Ti5Si3 on ZnTe(110) / r2SCAN / areal energy density of the interface 0.944 J m-2
Ti on InGaP2(110) / r2SCAN / areal energy density of the interface -1.83 J m-2
Ru on BP(001) / r2SCAN / areal energy density of the interface 1.25 J m-2
HfSi on an InAs (001) substrate / r2SCAN / areal energy density of the interface 0.648 J m-2
Ti on a SiGe (110) substrate / r2SCAN / areal energy density of the interface -1.18 J m-2
Pd on an InGaP$_2$ (110) substrate / r2SCAN / areal energy density of the interface -2.31 J m-2
Pd2Si on CdSe(0001) / r2SCAN / areal energy density of the interface 1.15 J m-2
HfB$_2$ on an InAlP$_2$ (001) substrate / r2SCAN / areal energy density of the interface 1.30 J m-2
HfSi$_2$ on a Ga$_2$AsSb (001) substrate / r2SCAN / areal energy density of the interface 0.341 J m-2
BaSi on a Ge (110) substrate / r2SCAN / areal energy density of the interface -0.322 J m-2
Ti2AlC on InGaP2(110) / r2SCAN / areal energy density of the interface -0.316 J m-2
C$_{49}$-TiSi$_2$ on an InGaAs$_2$ (001) substrate / r2SCAN / areal energy density of the interface 0.437 J m-2
HfGe$_2$ on a Ge (110) substrate / r2SCAN / areal energy density of the interface 1.07 J m-2
Cu on an InAlP$_2$ (110) substrate / r2SCAN / areal energy density of the interface 1.03 J m-2
α-FeSi$_2$ on a Ge (110) substrate / r2SCAN / areal energy density of the interface 1.39 J m-2
Tl on an AlGaAs$_2$ (001) substrate / r2SCAN / areal energy density of the interface 0.690 J m-2